Computed values

Q: What does MACE-MPA-0 (machine-learned potential) give for L21 YPd2Sn?
A: The formation energy is -0.88 eV atom⁻¹.

Q: What does HSE06 give for InAl5P3Sb3 in P3m1, #156?
A: The formation energy is -0.36 eV atom⁻¹.